ordered In0.5Ga0.5S0.5Se0.5 in R3m
functional: DFT-HSE06
calculated bandgap energy: 1.56 eV

GeSi5N8 in I-4
functional: PBE0@PBE
calculated widest DOS gap near the Fermi level EF: 5.890 eV
calculated E_LUMO − E_HOMO: 5.890 eV

Bi3SbSe2Te4, neutral missing Te atom (next to 1 Bi and 2 Sb) in a sheet, 20-site supercell
functional: DFT-PBEsol
remark: doubtful
EA: 4.82 eV

BaZrAg2Sb4 in P4mm, Hf substituting for Zr, 1 in 4
functional: DFT (LDA)
remark: doubtful
DOS near EF (about ±0.4 eV): 0.367 states/eV per atom

ordered Sb2Se1.5Te1.5 in Pm, freestanding sheet, 2 layers thick
functional: PBE+D3(BJ)
cleavage energy Ecl: 0.44 J/m²

vanadium platinum silicide VPt2Si3 in Pmc21, neutral vanadium antisite on the Si site (9-fold site), 24-site supercell
functional: DFT-r2SCAN
DOS near EF (about ±0.4 eV): 0.312 states/eV per atom

cobalt nickel silicide CoNi2Si6 in Immm, (001) surface plane, 5.7 Å thin film
functional: RPBE
work function φ: 4.76 eV

ε-hafnium dihydride in I4/mmm, neutral interstitial Hf, H-rich case, periodic cell with 24 atoms
functional: PET-OMat-S (machine-learned potential)
E_f: 9.97 eV

tetragonal zircon bismuth vanadate in I41/amd, neutral missing vanadium atom, 36-site supercell
functional: DFT-PBE
total spin moment per cell: 1 μB
largest single-site spin moment (m_max): 0.247 μB

NiZn intermetallic, (110) thin film, t ≈ 8 Å, outermost Zn atoms replaced with Hg
functional: DFT-PBEsol
DOS near EF (about ±0.2 eV): 0.611 states/eV per atom

ordered Mg0.5Zn0.5GeO3 in R3, neutral Mg antisite on the Zn site, relative to the pure elements, supercell of 40 atoms
functional: MACE-MPA-0 (machine-learned potential)
E_f: -2.85 eV

FeW7Ni2 intermetallic in Amm2
functional: EAM (force field)
mixing enthalpy with respect to Fmmm Fe4Ni and Fmmm W4Ni: -37.36 meV per atom

sodium silver oxide NaAgO in F-43m, (110) surface plane, 4.0 Å thin film
functional: DFT-r2SCAN
calculated bandgap energy: 1.04 eV

Fe2CoNi intermetallic in P4/mmm, (110) surface plane, 6.2 Å thin film
functional: DFT-PBE
surface energy σ: 1.95 J/m²

potassium dichloroiodate in P21/c, neutral Cl antisite on the I site (3-fold site), relative to the pure elements, supercell of 32 atoms
functional: MACE-MPA-0 (machine-learned potential)
E_f: 0.37 eV

TiWAsP in Imm2
functional: DFT-PBEsol
cell volume per atom: 15.2 Å^3/atom